LDA predicts that nitrogen-site carbon (site 1 of 2) in ScZr$_5$N$_6$ (scandium zirconium nitride) (C2/m, monoclinic) (sublattice concentration 1/18) has a density of states within about 0.4 eV of the Fermi energy of 0.291 states/eV per atom.
PET-OMat-S (machine-learned potential) gives intermetallic Ti$_3$NbMn$_4$ (Pmmm, orthorhombic) a Hill shear modulus of 63.54 GPa, a Young's modulus E in the Hill approximation of 169.7 GPa and a Voigt-Reuss-Hill Poisson ratio ν$_{VRH}$ of 0.336.
r2SCAN gives the (010) surface of Y3RhPd2InSn2 (Amm2) (6.6 Å film) a work function φ of 3.43 eV.
r2SCAN gives ordered InP$_{0.25}$As$_{0.75}$ (010) (Cm, monoclinic) (10.7-Å-thick slab) a surface energy per unit area of 0.60 J m-2.
optPBE-vdW gives scheelite-type lithium scandium tetrafluoride (001) (12.5-Å-thick slab) (remark: doubtful: it includes the strain energy of another functional's geometry) a surface energy per unit area of 0.50 J m-2.
HSEsol+SOC gives BaSrRhGe (barium strontium rhodium germanide) (R3m, rhombohedral) a density of states within about 0.2 eV of the Fermi energy of 0.834 states/eV per atom.
r2SCAN predicts that ordered Mg$_{0.25}$Zn$_{0.75}$Rh (R$\bar{3}$m, rhombohedral) has a cell length a of 4.255 Å, a unit-cell parameter c of 20.83 Å, a density ρ of 9.640 g/cc, an average nearest-neighbour interatomic distance of 2.577 Å and a shortest nearest-neighbor distance of 2.556 Å.
PBEsol gives Mg$_2$PdO$_4$ (magnesium palladium oxide) (Cmmm, orthorhombic) an average ε$_∞$ of 4.853 and a static refractive index n(0) averaged over directions of 2.203.
SevenNet-0 (machine-learned potential) gives the (110) surface of NaCaCoH6 (F-43m) (4.9 Å film) a surface energy per unit area of 0.37 J m-2.
PBEsol+DMFT predicts that a neutral nickel-on-aluminum antisite in intermetallic RuNiGaAl (Pmmm, orthorhombic) (32 atoms per supercell) has a maximum PM-phase persistent d-shell moment of 0.331 μ_B and a highest instantaneous on-site magnetic moment of the d electrons of 1.405 μ_B.
mTASK predicts that Al$_2$As$_4$In$_3$Sb (010) (Imm2, orthorhombic) (8.5-Å-thick slab) has an E$_{vac}$ − E$_{VBM}$ of 4.84 eV.
AM05 gives Mn2AgAuCu2Al2 (P-4m2) (remark: doubtful) a density of states within about 0.4 eV of the Fermi energy of 0.346 states/eV per atom and a spin polarisation near the Fermi level of -20.28 %.
HSE06 gives the (010) surface of Cs2NH5 (Cm) (10.9 Å film) a calculated band gap E$_g$ of 3.10 eV.
r2SCAN predicts that Y$_2$Sc$_2$BiTe$_3$ (yttrium scandium bismuth telluride) (Cmmm, orthorhombic) has an enthalpy of formation of -1.30 eV atom⁻¹.
PBEsol+DMFT gives intermetallic RhPt$_2$Zn (I4/mmm, tetragonal) a maximum PM-phase persistent d-shell moment of 0.287 μ_B, a highest instantaneous on-site magnetic moment of the d electrons of 1.221 μ_B and a mass enhancement m*/m of 1.206.
PBEsol predicts that a neutral missing aluminum atom (site 2 of 2) in ordered AlAs$_{0.25}$Sb$_{0.75}$ (I$\bar{4}$2m, tetragonal) (32 atoms per supercell, pure elements as reference) has a defect formation enthalpy ΔH$_f$ of 2.65 eV.